Calculated properties

With a learned potential, on slabs that it relaxed and DFT didn't, we obtain for SrAu2O4 [P42/mmc] a mean surface energy of the equilibrium shape, from slabs that a learned potential relaxed and DFT didn't of 0.84 J/m², a share of the equilibrium shape on its main form of face, from slabs that a learned potential relaxed and DFT didn't of 60 %, a flatness of the equilibrium shape, from slabs that a learned potential relaxed and DFT didn't of 1, an elongation of the equilibrium shape, from slabs that a learned potential relaxed and DFT didn't of 1.65 and a sphericity of the equilibrium shape, from slabs that a learned potential relaxed and DFT didn't of 0.86.